r²SCAN+rVV10 with HSE06 band edges run on cubic LaPt₂(111) contact on cubic Ar(111) (remark: this method failed a lab check: a barrier's change between two metals on one substrate) finished: Schottky barrier to the conduction band = 2.73 eV, Schottky barrier to the valence band = 7.69 eV
r²SCAN+rVV10 with HSE06 band edges run on hexagonal PtSb(101̄1) contact on tetragonal InGaSb₂(001) [zincblende (100)] (remark: this method failed a lab check: a barrier's change between two metals on one substrate) finished: Schottky barrier to the conduction band = -0.02 eV, Schottky barrier to the valence band = 0.13 eV